First-principles data

- tetragonal B2 Co1 Cr2(101) surface (space group P4/mbm), 7.8 Å thick: hybrid DFT (HSE06) magnetic moment 1.2 μB per atom
- tetragonal As1 Np1 Te1(100) surface (space group P4/nmm), 4.1 Å thick: DFT (r2SCAN) calculated band gap 0.0 eV
- rhombohedral K1 O2 Pr1(11-20) surface (space group R-3m), 3.6 Å thick: DFT-PBEsol mean distance to the nearest neighbour 2.233 Å, distance between the film's outermost nuclei 2.069 Å, shortest distance between two atoms 2.115 Å
- tetragonal Pd1 Ta1 (space group P4/nmm): BEEF-vdW density of states within about 0.4 eV of the Fermi level 0.642 states/eV per atom
- monoclinic Nb2 Se6 Ti1 (space group C2/m), isolated sheet, 1-layer slab: rVV10 cleavage energy 0.5 J/m²
- cubic Hg1 Tl1(110) surface (space group Pm-3m), 5.3 Å thick: vdW-DF work function 3.2 eV
- rhombohedral C7 Ge1 Si6 Sn2 (space group R3m), neutral C monovacancy (site 6 of 7), cell size N_atoms = 48: DFT (LDA) density of states within about 0.4 eV of the Fermi level 0.143 states/eV per atom
- monoclinic Ga3 S2 Se1 (space group Cm), isolated sheet, 2 monolayers: r2SCAN+D3(BJ) electron effective mass 0.20 electron masses
- anorpiment (arsenic(III) sulfide), substitutional Sb impurity at the As site (site 1 of 4), 1/16 substitution: r2SCAN+D3(BJ) substitution energy -0.3 eV
- In2GaAlP4 (space group Pc), neutral In-on-P antisite (next to 1 Al, 2 Ga and 1 In), 32-atom cell, from the pure elements: r2SCAN+D3(BJ)-ATM formation energy 2.9 eV
- rhombohedral zinc metastannate (ZnSnO3) (space group R3m), isolated sheet, 1-layer slab: rev-vdW-DF2 cleavage energy 0.4 J/m²
- orthorhombic Ag1 Al3 Au4 Ca2 (space group C222), substitutional Cu impurity at the Au site (site 2 of 3), 1/12 substitution: DFT (r2SCAN) lattice constant a 6.213 Å, lattice constant b 6.065 Å, lattice constant c 10.82 Å, mean distance from the doped site to its 4 nearest neighbours 2.501 Å, change in volume per atom -1.051 %
- W3P (space group C2), As substituting for P, 1 in 8: DFT-PBEsol density of states within about 0.4 eV of the Fermi level 0.601 states/eV per atom
- cubic Al1 Fe1 Hf1 Pt1 (space group F-43m): DFT-PBEsol density of states within about 0.4 eV of the Fermi level 0.512 states/eV per atom, spin polarisation near the Fermi level 40.37 %, largest spin moment on one atom 1.077 μB
- orthorhombic bismuth selenochloride (BiSeCl) (space group Pnma): r2SCAN+D3(BJ) hole mass (harmonic mean over directions) 1.204 m_e
- monoclinic Ca2 La1 O6 Ta1(010) surface (space group C2/m), 5.9 Å thick: hybrid DFT (HSE06) surface energy 0.9 J/m²
- tetragonal Ag1 In2 Sn1 Sr1(100) surface (space group I4mm), 4.6 Å thick: hybrid DFT (HSE06) calculated band gap 0.0 eV
- monoclinic Bi3 P1 Sn2 Zn2 (space group C2): PET-OMAD-S (machine-learned potential) bulk modulus 44 GPa
- tetragonal In3 Te1 (space group P4/mmm): DFT (r2SCAN) volume 29 Å³ per atom
- tetragonal Al3 Ga4 Sr2 Zn1 (space group P-4m2): DFT (r2SCAN) lattice constant a 4.370 Å, lattice constant c 10.96 Å
- tetragonal Al1 Y2 Zn2 (space group P4/mbm): hybrid DFT (HSE06) density of states within about 0.2 eV of the Fermi level 0.625 states/eV per atom
- monoclinic Au1 Cl4 K5 (space group C2/m): TASK electron effective mass 0.96 electron masses
- monoclinic ferrous pyrophosphate (Fe2P2O7) (space group C2/m): PBEsol+SOC largest spin moment on one atom 3.610 μB, largest orbital moment on one atom, in size 0.042 μB
- benitoite-type BaSi4O9, substitutional B impurity at the Si site (6-fold site), 1/8 substitution: hybrid DFT (HSE06) (remark: doubtful: it includes the strain energy of another functional's geometry) substitution energy 5.4 eV